DFT results

Pt(MeCp)Me3 adsorbed on bare Ge(100), with buckled dimers (p(2×2)), coverage 0.78 per nm², intact by HSE06-D3//r2SCAN+rVV10 (remark: the same calculation in r2SCAN+rVV10 missed its lab check; partly dissociated, with a bond stretched by over 18%; at best metastable, as a reacted form is lower in r2SCAN+rVV10) -> ΔE_ads (negative means binding) -1.78 eV
NEt3 adsorbed on TiN(111), with a full layer of NH in the places of the next N, non-dissociative adsorption, θ = 1.08 nm⁻² by vdW-DF2 (remark: not checked against measurements; an idealized termination) -> ΔE_ads (negative means binding) -0.51 eV
EtOH adsorbed on Si(111), with one H on each top Si atom, non-dissociative adsorption, θ = 0.87 nm⁻² by r2SCAN+rVV10 (remark: not checked against measurements) -> ΔE_ads (negative means binding) -0.22 eV
Cr(CO)₆/Ir(111), clean surface, non-dissociative adsorption, θ = 0.98 nm⁻² by rev-vdW-DF2 (remark: the same calculation in r2SCAN+rVV10 missed its lab check; at best metastable, as a reacted form is lower in r2SCAN+rVV10) -> ΔE_ads (negative means binding) -0.35 eV
Si(nPr)(OMe)3 adsorbed on hydroxylated anatase TiO2(001), with 4.7 terminal OH per nm², non-dissociative adsorption, θ = 0.78 nm⁻² by HSE06-D3//r2SCAN+rVV10 (remark: not checked against measurements; the real surface's reconstruction is left out) -> ΔE_ads (negative means binding) -1.70 eV
SiH₄/m-HfO₂(1̄11), hydroxylated (terminal OH: 2.3 nm⁻², bridging OH: 2.3 nm⁻², H₂O: 2.3 nm⁻²), non-dissociative adsorption, θ = 0.76 nm⁻² by RPA+rSE@PBEsol//r2SCAN+rVV10 (remark: not checked against measurements) -> ΔE_ads (negative means binding) -0.39 eV
Al(CH₃)₃ adsorbate on the CoAl(110) slab with mixed Al–Co termination and a pre-existing Al adlayer of 14.3 atoms/nm², slab cell with a surface area of 0.91 nm² by RPBE//rev-vdW-DF2 (remark: the same calculation in rev-vdW-DF2 missed its lab check on clean surfaces; an adsorbed state may be short-lived; it may split as it lands) -> binding energy to the surface (negative if bound) -0.61 eV, coverage-induced change in adsorption energy from the clean surface (positive if weaker) -0.43 eV
pyridine adsorbed on amorphous SiO2 with 4.1 Si-CH3 per nm², non-dissociative adsorption, θ = 0.69 nm⁻² by CCSD(T)-corrected RPA+rSE//r2SCAN+rVV10 (remark: not checked against measurements; one small patch, and a learned potential made the glass) -> ΔE_ads (negative means binding) -0.54 eV
N(CH₃)₃ adsorbed on the Mo(110) surface by optB88-vdW//rev-vdW-DF2 (remark: the same calculation in rev-vdW-DF2 missed its lab check) -> binding energy to the surface (negative if bound) -1.24 eV, formation energy E_f with respect to gaseous CH₄, NH₃ and H₂ 1.37 eV
PH2(tBu) adsorbed on hydroxylated α-Al2O3(0001), with 15.3 bridging OH per nm², non-dissociative adsorption, θ = 0.73 nm⁻² by r2SCAN+rVV10 (remark: not checked against measurements) -> ΔE_ads (negative means binding) -0.53 eV
AlF adsorbed on the Ru(0001) surface by rev-vdW-DF2 (remark: this method missed its lab check) -> binding energy to the surface (negative if bound) -2.90 eV, formation energy relative to Al(s), HF(g) and H₂(g) -2.85 eV
SiH₄/NiSi(111) (Ni/Si termination, acac precoverage 1.9 × 10¹⁴ cm⁻²), 1.54 nm² cell, acac: acetylacetonate by r2SCAN+rVV10//rev-vdW-DF2 (remark: the same calculation in rev-vdW-DF2 missed its lab check on clean surfaces) -> binding energy to the surface (negative if bound) -0.33 eV
Al(CH3)3 adsorbed on the bare Ta(110) surface, non-dissociative adsorption, θ = 0.81 nm⁻² by r2SCAN+rVV10 (remark: this method missed its lab check; counts from the monomer, though the vapour can be largely dimers; at best metastable, as a reacted form is lower in r2SCAN+rVV10) -> ΔE_ads (negative means binding) -2.14 eV
MoO2Cl2 adsorbed on a free monolayer of MoS2, coverage 0.72 per nm², intact by RPA@PBEsol//r2SCAN+rVV10 (remark: not checked against measurements) -> ΔE_ads (negative means binding) -0.38 eV
β-Si₃N₄(0001) surface bearing 6.0 OH and 6.0 NH per nm², with adsorbed HfCl₄, non-dissociative adsorption, θ = 0.67 nm⁻² by rev-vdW-DF2//r2SCAN+rVV10 (remark: not checked against measurements; the surface is metastable, as it has a lower form; a bond of the surface opens) -> ΔE_ads (negative means binding) -1.21 eV
Ti(C₆H₆)₂ adsorbed on the Si-terminated C54 TiSi₂(111) surface by optB88-vdW//rev-vdW-DF2 (remark: the same calculation in rev-vdW-DF2 missed its lab check) -> binding energy to the surface (negative if bound) -1.16 eV, formation energy relative to Ti(s), CH₄(g) and H₂(g) 11.35 eV
H₂O on the bare InP(110) surface, non-dissociative adsorption, θ = 0.68 nm⁻² by RPA+rSE@PBEsol//r2SCAN+rVV10 (remark: this method missed its lab check) -> ΔE_ads (negative means binding) -0.90 eV
SiBr₄ on the bare RuAl(110) surface, non-dissociative adsorption, θ = 1.00 nm⁻² by rev-vdW-DF2 (remark: the same calculation in r2SCAN+rVV10 missed its lab check; at best metastable, as a reacted form is lower in r2SCAN+rVV10) -> ΔE_ads (negative means binding) -1.15 eV
atomic H adsorbed on bare 4H-SiC(11-20), coverage 0.93 per nm² by RPBE-D3//r2SCAN+rVV10 (remark: the same calculation in r2SCAN+rVV10 missed its lab check) -> ΔE_ads (negative means binding) -3.10 eV, Ead referenced to 0.5 H₂ -0.81 eV
SiH₃Cl/Cu(111), clean surface, non-dissociative adsorption, θ = 1.14 nm⁻² by rev-vdW-DF2 (remark: the same calculation in r2SCAN+rVV10 missed its lab check; at best metastable, as a reacted form is lower in r2SCAN+rVV10) -> ΔE_ads (negative means binding) -0.39 eV
O₃ on O-precovered Rh(111) (9.9 O/nm²), slab cell with a surface area of 1.01 nm² by optB88-vdW//rev-vdW-DF2 (remark: the same calculation in rev-vdW-DF2 missed its lab check on clean surfaces; the layer rearranges into a higher form than its reference, and a lower one may exist; it may split as it lands; the search may have missed a lower arrangement of the layer) -> binding energy to the surface (negative if bound) -1.28 eV
benzaldehyde adsorbed on bare RuO2(110), non-dissociative adsorption, θ = 0.85 nm⁻² by r2SCAN+rVV10 (remark: this method missed its lab check; the slab's magnetism is unchecked; the slab's magnetism is probably much exaggerated) -> ΔE_ads (negative means binding) -1.98 eV